1. tetragonal SiS2 (No. 122), P_S: the study of a defect (r2SCAN, along one configuration coordinate) room-temperature width of the acceptor's emission band 0.40 eV, defect's Huang-Rhys factor 6.8
2. Zn3BeS4 (I-42m), P on S's site: the study of a defect (r2SCAN+rVV10, along one configuration coordinate) room-temperature width of the acceptor's emission band 0.35 eV, defect's Huang-Rhys factor 9.1
3. LiCuAl2S4 (No. 31), Ni_Cu: the study of a defect (r2SCAN, along one configuration coordinate) room-temperature width of the acceptor's emission band 0.32 eV, defect's Huang-Rhys factor 6.5
4. Rb2Cu2TeS (P21/m), Ni on Cu's site: the study of a defect (r2SCAN, along one configuration coordinate) room-temperature width of the acceptor's emission band 0.23 eV
5. CaIn2S4 (No. 70), Cd_In: the study of a defect (r2SCAN+rVV10, along one configuration coordinate) room-temperature width of the acceptor's emission band 0.52 eV, defect's Huang-Rhys factor 42.9
6. SrCa2Te2I2 (No. 166), Sb_Te: the study of a defect (r2SCAN+rVV10, along one configuration coordinate) room-temperature width of the acceptor's emission band 0.36 eV, defect's Huang-Rhys factor 22.0
7. Na2Y14IrO14I14Br5 (No. 2), Ca_Y: the study of a defect (r2SCAN, along one configuration coordinate) room-temperature width of the acceptor's emission band 0.30 eV, defect's Huang-Rhys factor 11.7
8. (COS)(CO2)7 (No. 1), N_O: the study of a defect (r2SCAN+rVV10, along one configuration coordinate) room-temperature width of the acceptor's emission band 0.57 eV, defect's Huang-Rhys factor 2.2
9. AgAlS2 (No. 33), Be_Al: r2SCAN+rVV10 room-temperature width of the acceptor's emission band 0.17 eV
10. CsYCdS3 (No. 63), P_S: the study of a defect (r2SCAN+rVV10, along one configuration coordinate) room-temperature width of the acceptor's emission band 0.45 eV, defect's Huang-Rhys factor 27.8